- Al2O3 (space group R3m), -3% biaxial strain in the (0001) plane, other dimensions held: rigid-ion Morse (force field) lowest optical-branch frequency at the BZ center (negative for an imaginary mode) 192.4 cm-1
- PbTe (space group P63/mmc, no. 194), (0001)-plane biaxial strain: -3%: GFN1-xTB (tight binding) lowest optical-branch frequency at the BZ center (negative for an imaginary mode) 47.74 cm-1
- ScGaAl2O6 (space group R3, no. 146): MACE-MPA-0 (machine-learned potential) lowest optical-branch frequency at the BZ center (negative for an imaginary mode) 198.0 cm-1
- Si2N2O (space group Cmc21, no. 36), under uniaxial strain of +2% in the [100] direction, other dimensions fixed: LDA lowest optical-branch frequency at the BZ center (negative for an imaginary mode) 180.8 cm-1
- NaScPd6O8 (space group Pm-3, no. 200): SevenNet-l3i5 (machine-learned potential) lowest optical-branch frequency at the BZ center (negative for an imaginary mode) 88.36 cm-1
- Ba2SrZr3O9 (space group Cmmm, no. 65): rigid-ion Morse (force field) lowest optical-branch frequency at the BZ center (negative for an imaginary mode) 72.15 cm-1
- SrSnO3 (space group Pm-3m, no. 221), at a pressure of 20 GPa: LDA lowest optical-branch frequency at the BZ center (negative for an imaginary mode) 115.4 cm-1, relative permittivity εr (electronic contribution, averaged over directions) 4.003, zero-frequency electronic refractive index (directional average) 2.001, ne − no 0.000
- MgCu2-type CaAl2, at a pressure of 0.5 GPa: PBEsol lowest optical-branch frequency at the BZ center (negative for an imaginary mode) 185.2 cm-1
- TaVS8 (space group P422): PET-OMat-S (machine-learned potential) lowest optical-branch frequency at the BZ center (negative for an imaginary mode) 137.5 cm-1
- Ba3ZrPbSnO9 (space group Amm2, no. 38): SevenNet-l3i5 (machine-learned potential) lowest optical-branch frequency at the BZ center (negative for an imaginary mode) 67.32 cm-1
- orthorhombic RuB2, (001)-plane biaxial strain: +0.8%: r2SCAN lowest optical-branch frequency at the BZ center (negative for an imaginary mode) 135.2 cm-1
- rock-salt TiN (space group Fm-3m, no. 225), (110) plane strained biaxially by +3%, remaining dimensions unchanged: PBEsol lowest optical-branch frequency at the BZ center (negative for an imaginary mode) 442.1 cm-1
- GaAl2 (space group P-3m1, no. 164), (0001)-plane biaxial strain: +2.4%: LDA (remark: doubtful: the k-mesh, or the interpolation on it, may be too coarse) lowest optical-branch frequency at the BZ center (negative for an imaginary mode) 69.06 cm-1
- Ru3Co2Ni (space group P-3m1): SevenNet-0 (machine-learned potential) lowest optical-branch frequency at the BZ center (negative for an imaginary mode) 72.84 cm-1
- Hf2W2NbN5 (space group Cm, no. 8): PET-OMat-S (machine-learned potential) lowest optical-branch frequency at the BZ center (negative for an imaginary mode) -103.9 cm-1
- GaAlN2 (space group Pmc21, no. 26): PET-OMat-S (machine-learned potential) lowest optical-branch frequency at the BZ center (negative for an imaginary mode) 142.3 cm-1